{"formula": "free-standing wurtzite (P6_3mc) ZnO(0001) slab with 3 cation layers", "case": "bare, faces named by its polarization as cut", "xc": "r²SCAN+rVV10", "remark": "not checked against measurements; the film left that phase as it relaxed, and what it became depends on the search", "effective coordination number CN_eff for cation plane 1, starting from the surface with positive polarization charge": 3.1, "effective coordination number CN_eff for cation plane 2, starting from the surface with positive polarization charge": 3.1, "effective coordination number CN_eff for cation plane 3, starting from the surface with positive polarization charge": 3.1}
{"formula": "Hf(NH3) + Cl⁻ channel of DEA to gaseous HfCl(NH3)", "xc": "PBE0-D3(BJ)//ωB97X-D3(BJ)", "remark": "not checked against measurements", "thermodynamic threshold (T = 0 K) [eV]": 2.00}
{"formula": "clean W(110) surface", "case": "reaction SiMe3(OMe) → C4H11OSi* + H* (by C-H scission; SiMe3(OMe) = methoxytrimethylsilane), 1.13 nm² supercell", "xc": "optB88-vdW//r²SCAN+rVV10", "remark": "not checked against measurements", "energy of the adsorbed products relative to the separated reactants, with surface annealing [eV]": -1.78}
{"formula": "the antiphase boundary on (1 0 0) with displacement vector 1/3[0 0 1] in C11b MoSi2", "xc": "DFT-r2SCAN", "largest interstitial site radius, center to nearest nucleus [angstrom]": 1.84}